Computed values

| crystal | space group | functional | result |
|---|---|---|---|
| PuSrRb2O4 | P2/m, no. 10 | r2SCAN+U | electrons per atom (filled shells, Rb 4p) 5.9; band centre from the valence band top (filled shells, Rb 4p) -11.15 eV; electrons per atom (filled shells, Pu 6d) 1.5; band centre from the valence band top (filled shells, Pu 6d) -2.79 eV; electrons per atom (filled shells, Pu 5f) 4.8; band centre from the valence band top (filled shells, Pu 5f) -1.03 eV |
| LiN3H8 | C222_1, no. 20 | r2SCAN+rVV10 | calculated least direct gap 3.45 eV |
| NiK2Cl2F2 | C2/m, no. 12 | r2SCAN+U | formation energy -2.2 eV per atom |
| AlRuSc4 | C2/c, no. 15 | r2SCAN meta-GGA | colour CIELAB (L*) 74; colour CIELAB (a*) 3; colour CIELAB (b*) 3; colour CIELAB (C*) 4 |
| ScHf3Ni12 | P4/mmm | r2SCAN meta-GGA | formation energy -0.5 eV per atom |
| Sn5Zn2Hg3Cu10S20 | C2, no. 5 | r2SCAN meta-GGA | electron effective mass 0.07 electron masses |
| KLi3Pa4S12 | Im-3 | r2SCAN meta-GGA | nearest neighbours (Li–S) 2.61 Å; nearest neighbours (Pa–S) 2.64 Å; nearest neighbours (K–S) 3.52 Å |
| Ba12Pd5O2 | C2/m | r2SCAN meta-GGA | field gradient Vzz (O) -0.34 ×10²¹ V/m²; field gradient's asymmetry (O) 0.93; quadrupole coupling size (O) 0.211 MHz; highest NQR line (O) 0.056 MHz |
| Sn2Al3CoY3 | P-62m, no. 189 | r2SCAN meta-GGA | nearest neighbours (Co–Al) 2.64 Å; nearest neighbours (Y–Co) 2.77 Å; nearest neighbours (Al–Sn) 2.92 Å |
| Ni5Sb | Cmmm, no. 65 | r2SCAN meta-GGA | nearest neighbours (Ni–Ni) 2.46 Å; nearest neighbours (Ni–Sb) 2.58 Å |
| Pa2MoO6 | I4/mmm | r2SCAN meta-GGA | distance to the next valence band 0.21 eV |
| CuIrCaSi2 | I-4m2, no. 119 | r2SCAN meta-GGA | colour CIELAB (L*) 77; colour CIELAB (a*) 7; colour CIELAB (b*) 21; colour CIELAB (C*) 22 |